First-principles data

Task: estimate the DFT-r2SCAN result for Br migration by the interstitial mechanism in IrSi [Pnma] (at rest Br takes a site of Si and pushes that atom out) (remark: not checked against measurements; the lowest interstitial has a host atom off its site, which may take a high barrier to reach; the small cell strains the interstitial, raising its energy; the small cell strains the saddle, raising its energy).
Answer: Em along [010] (no ZPE) 1.53 eV and migration energy Em along [010] including zero-point energy 1.52 eV